DFT results

The 90° Shockley partial in InP (indium phosphide) (F-43m, No. 216) (Burgers vector 1/6⟨112⟩, line along ⟨110⟩, glide plane (111), core structure: glide set, with the single-period reconstruction, dipole array with cores 20 Å apart) was studied in r²SCAN (remark: not checked against measurements), where its d_min(In-P) at the In core equals 2.51 Å, its longest In–P bond length in the In dislocation core equals 2.67 Å and its In-In bond length at the In core equals 2.83 Å.